* Al4AsGa2Sb5 (space group Cm, monoclinic): r2SCAN+D3(BJ) hole mass (harmonic mean over directions) 0.166 m_e